Simulation summary

Ag2GeS3 (space group #9), (010) slab, S termination above GeS | r2SCAN meta-GGA | mean in-plane tensile surface stress: 0.7 N/m
CoTeO4 (space group #10) | r2SCAN+U+rVV10 | absolute local spin moment on Co including SOC: 2.59 Bohr magnetons